Calculated properties

We ran PBEsol ΔSCF on r²SCAN+rVV10 geometries on a Cl atom (no bond to the surface; accepting 3 H bonds from O) of reacted SiCl4 (split into Cl3Si (on O) and Cl (with no bond to the surface)) on OH-terminated amorphous Ta$_2$O$_5$ (4.7 OH nm⁻²) (coverage 0.79 per nm²) (remark: not checked against measurements; one small patch, and a learned potential made the glass; the surface is metastable, as it has a lower form; other products may be lower) and found that its Cl 2p3/2 XPS chemical shift referenced to the Cl atom bonded to Si in the free SiCl$_4$ molecule is -5.01 eV.
We ran DFT-PBEsol on O interstitial at the 60° 1/2⟨110⟩ dislocation in Pt (Fm$\bar{3}$m, No. 225) (Burgers vector 1/2⟨110⟩, line along ⟨110⟩, glide plane (111), one defect per 8.3 Å of line) and found that its distance between O and its closest neighboring atom in the bulk is 1.97 Å and its Löwdin charge of O in the bulk is -0.63 e.
We ran DFT-r2SCAN on a free-standing 2.96 nm thick (110) film of Rh (Fm-3m) (22 atomic layers, 300 K, current along [1-10], by projection on atomic spheres) (remark: magnetic here, unlike the bulk, perhaps spuriously; functionals differ widely on its moments) and found that its G$_{surf}$/G$_{total}$ (ballistic, surface states having over 75% of their weight within 5 Å of the surface) is 2 %.
When an yttrium–lanthanum defect pair ($\mathrm{Y_{Zr}}$–$\mathrm{La_{Zr}}$) in zircon (ZrSiO$_4$) (in its lowest form at each charge) is calculated with DFT-HSE06 (remark: the supercell may bias an open shell's anisotropy; not checked against measurements), the (+1/0) charge transition level above the VBM at -1.5% hydrostatic volume change is 0.238 eV, the (+1/0) charge transition level above the VBM at +1.5% hydrostatic volume change is 0.233 eV, the thermodynamic transition level ε(+1/0) relative to the valence band maximum under -2% biaxial strain in the (001) plane is 0.183 eV, the CTL (+1/0) from the valence band edge at -1% strain, [100] uniaxial loading, most favourable orientation is 0.255 eV and the CTL (+1/0) from the valence band edge at +1% strain, [100] uniaxial loading, most favourable orientation is 0.266 eV.
We ran r²SCAN-D4/SMD//B3LYP-D4 on the reaction of Si(OH)$_3$-OH with water, assisted by H$_2$SO$_4$, that cleaves its Si-O bond in aqueous solution (3 further explicit waters, etchant at 1 mol/L, its parts already together, an alternative to the lowest path found, associative path) (remark: this method missed its lab check) and found that its Δ‡G at 25 °C (greatest increase from the reactants or any preceding local minimum) is 57.2 kJ mol⁻¹.
We ran LC-ωPBE-D3(BJ)/SMD//B3LYP-D4 on the aqueous cleavage of the Si-H bond of Si(SiH3)3-H (a cluster model of silicon) by OH⁻ (2 further explicit waters, etchant at 1 mol/L, associative path) (remark: this method missed its lab check; the change with temperature is unreliable) and found that its common logarithm of the transition-state theory (TST) rate per bond per second in 1 molar etchant at 80 °C is 0.9.
When the entrance-channel complex of the gas-phase Hf(CH$_3$O)$_4$ + OH → Hf(CH$_3$O)$_3$(HCHO) + H$_2$O abstraction (doublet) is calculated with r²SCAN-D4//ωB97X-D3(BJ) (remark: not checked against measurements), the H − H(separated reactants) at 298 K is -107.8 kJ mol⁻¹.
We ran HISS on interstitial oxygen near the HfO$_2$/Ge(001) heterointerface (0.5 Å into the Ge from interface 1, the upper (001) face of Ge against HfO2, bonded to 2 Ge at charge +2, bonded to 1 Ge + 1 Hf at charge -2) (remark: one site in one model; shallow levels aren't counted; includes a wider rearrangement of the stack) and found that its thermodynamically stable charge state with the Fermi level at the Ge valence band maximum is 2 e and its charge state of lowest formation energy at the Ge conduction band minimum is 0.00 e.
We ran transition-state theory on r²SCAN+rVV10 on the reaction AsH3(g) → AsH2* + H* (dissociative adsorption; AsH2 goes to the Ga atom and H to the N atom) at two top atoms that face each other across a trough (bare Ga and bare N) on clean GaN(10-10) (1.32 nm² cell) (remark: this method missed its lab check on barriers) and found that its log10[k(700 °C)/s⁻¹], starting from the adsorbed state is 11.9, its log10[k(900 °C)/s⁻¹], starting from the adsorbed state is 12.1 and its log10[k(1100 °C)/s⁻¹], starting from the adsorbed state is 12.2.
We ran HISS + one-dimensional multiphonon theory with HSE06 coupling on Ga on Mg's site in MgO (Fm-3m) (net spin 0 μB at charge +1 and 1 μB at charge 0) (remark: one charge is never the lowest (negative U); from an extrapolated curve; near or past the s-wave limit, so it only shows fast capture; such values missed their lab check badly, and real capture can be far faster) and found that its direct MPE electron capture cross section at 300 K (initial charge +1) is 2.3e-13 cm².
When $\mathrm{Be_{i}}$ migration in C-type Y$_2$O$_3$ (path: the lowest for long-range travel, charge +2) is calculated with DFT-PBEsol (remark: a rival form or path lies close; not checked against measurements), the lowest eigenvalue of the saddle-point elastic dipole tensor relative to the orientation-averaged ground state (positive for lattice expansion) is -12.3 eV, the intermediate principal value of the saddle-point elastic dipole tensor relative to the orientation-averaged ground state (positive = expansive) is -2.6 eV and the highest principal value of the activation elastic dipole tensor (saddle point minus orientation-averaged ground state, positive for expansion) is -1.5 eV.
We ran DFT-PBEsol on interfacial Mo at coincident Cu(111)/w-AlN(000$\bar{1}$) (N-terminated) (one solute atom per 0.72 nm², matched at 13:9 surface cells, rotated by 13.9°, AlN strained by -2.2% and -2.2%) (remark: not checked against measurements; an idealized interface, with no sites tried inside the AlN; the cell's two interfaces act on each other across the thin layer) and found that its impurity segregation energy from substitutional solution in bulk copper, energetically most favourable site (negative if bound) is -0.73 eV.
We ran transition-state theory on RPBE//r²SCAN+rVV10 on the reaction O-H* + SiI4 → O-SiI3* + HI (first ligand exchange) on hydroxylated α-Al$_2$O$_3$(0001) slab carrying 15.3 bridging OH groups per square nanometre (1.37 nm² cell) (remark: r2SCAN+rVV10 missed its lab check on barriers) and found that its log10 of the gas-surface reaction rate per available site (s⁻¹) at a reactant partial pressure of 1 Torr and 100 °C is -26.1, its log10 of the gas-surface reaction rate per available site (s⁻¹) at a reactant partial pressure of 1 Torr and 200 °C is -20.5, its log10 of the gas-surface reaction rate per available site (s⁻¹) at a reactant partial pressure of 1 Torr and 300 °C is -16.8 and its log10 of the gas-surface reaction rate per available site (s⁻¹) at a reactant partial pressure of 1 Torr and 400 °C is -14.2.
When a hydrogen–niobium defect pair ($\mathrm{H_{i}}$–$\mathrm{Nb_{W}}$) in 2H-WS$_2$ (2H polytype, at the measured lattice, charge 0, atom: S with 2 W at 2.41 Å and 1 Nb at 2.43 Å, 2.4 Å from the defect) is calculated with HSE06 ΔSCF on r²SCAN geometries (remark: such values missed their lab check, which had only other elements), the S 2p core-level shift relative to the perfect crystal is -0.29 eV.
When a Zn atom (bonded to 4 O; 3.93 Å from the defect) at an O vacancy with one H 2.5 Å away (charge -1; as H on metal; the missing O was bonded to 4 In; the metals nearest to the vacant site are In at 1.6 Å, In at 1.9 Å, In at 2.4 Å, In at 2.6 Å and Zn at 3.6 Å) in amorphous In-Zn oxide (In:Zn = 2:1) is calculated with LAK on r²SCAN geometries (remark: such values missed their lab check; a learned potential made the glass; it may ionize in a larger cell; metals trap two of the electrons, and in HSE06 such forms are almost never as stable as charge +1), the ⁶⁷Zn quadrupolar coupling constant C_Q is -13.7 MHz.
We ran ωB97X-D3(BJ) on an intermediate of the gas-phase ligand exchange ReF6 + AlCl3 → ReClF5 + AlCl2F (doublet, with both the old and the new bonds) and found that its distance between the Al and F atoms that become bonded in the reaction is 1.77 Å and its Al-F MBO (bond formed on reaction) is 0.66.
We ran RPBE on rescaled PBEsol geometries on a free-standing 0.4 nm thick (111) film of Ni (Fm-3m) (2 atomic layers) and found that its highest atom-resolved magnetic moment is 0.73 μB and its summed site magnetic moments Σm_i per 2-atom cell is 1.46 μB.
We ran DFT-HSE06 on iridium on the aluminum site ($\mathrm{Ir_{Al}}$) in gallium aluminum arsenide (Ga$_7$AlAs$_8$) (F$\bar{4}$3m, No. 216) (an ordered alloy) and found that its lower limit of the stable charge states is -1 e.
When interstitial tin ($\mathrm{Sn_{i}}$) in nickel silicide (Ni$_2$Si) (Pnma, No. 62) is calculated with RPBE on r²SCAN geometries (remark: not checked against measurements; it pushes an atom of Si off its site), the solution energy of Sn relative to bulk Sn is 4.72 eV.
When solid Al2(C6H14NO)2(Me)4 (C6H14NO has SMILES CC(C)N([O-])C(C)C) (molecular crystal, space group P-1, 1 formula unit per primitive cell) is calculated with PBE0-D4//rev-vdW-DF2 (remark: the same calculation in rev-vdW-DF2 missed its lab check on differences between like compounds; melting and decomposition are ignored; this method overstates metal-organics' vapor pressures, on average over tenfold; a very soft mode may overstate the entropy and pressure), the vapour pressure at 25 °C expressed as log₁₀(p/Pa) is -0.3, the vapour pressure at 125 °C expressed as log₁₀(p/Pa) is 4.2, the vapour pressure at 175 °C expressed as log₁₀(p/Pa) is 5.7, the vapour pressure at 225 °C expressed as log₁₀(p/Pa) is 6.8 and the temperature at which the vapour pressure of the solid reaches 1 Torr is 344 K.
When a Ga atom (with a share of the trapped electrons; neighbours O at 1.88, 1.96 and 2.00 Å; nearest metal In at 2.77 Å; 1.57 Å from the defect) at an O vacancy holding one H (charge -1; as H on metal; the missing O was bonded to 3 Ga; nearest metals Ga at 1.6 Å, In at 2.2 Å, Ga at 2.3 Å, Ga at 2.9 Å and Ga at 3.4 Å) in amorphous ternary oxide containing indium and gallium in a mole ratio of 1 to 2 is calculated with LAK on r²SCAN geometries (remark: such values missed their lab check; a learned potential made the glass; metals trap two of the electrons, and in HSE06 such forms are almost never as stable as charge +1), the C_Q(⁷¹Ga) is 24.8 MHz and the asymmetry η$_Q$ of the quadrupole coupling tensor is 0.73.
We ran HSE06 ΔSCF on a Si atom (bonded to 3 O at 1.58 to 1.62 Å and 1 Cl at 2.01 Å; bonded to the added Cl; 4.2 Å into the amorphous SiO2 from the interface) at a Si dangling bond (backed by three O) with added Cl (charge 0; 4.6 Å into the amorphous SiO2 from the interface) in a stack of SiO$_2$/Si(110) (remark: atoms' shifts narrowly missed their lab check; one small model of the interface; the frozen core made Si's shifts 12% too large in test molecules) and found that its ΔBE (Si 2p, same atom, with defect minus without) is 0.55 eV.
We ran r²SCAN on r²SCAN+rVV10 geometries on a C atom (bonded to H and 2 C; one of 4 alike) of intact adsorbed benzotriazole on ZrO$_2$($\bar{1}$11) (monoclinic, clean surface) (coverage 0.75 per nm²) and found that its initial-state Bader charge of C (no core hole) is -0.04 e, its Bader charge of C with the core hole (hole charge included) is -1.21 e, its ΔN$_{Bader}$ of the adsorbate (core-hole state minus ground state, overestimates charge transfer) is 0.14 and its initial-state C 1s CLS range over like atoms (max − min) is 0.27 eV.
We ran rev-vdW-DF2//r²SCAN+rVV10 on MeOH adsorbed on amorphous Si3N4 with 4.3 F and 4.3 NH per nm² (coverage 0.86 per nm², intact) (remark: not checked against measurements; one small patch, and a learned potential made the glass; the surface is metastable, as it has a lower form) and found that its adsorption energy, negative when adsorption is favourable is -0.64 eV.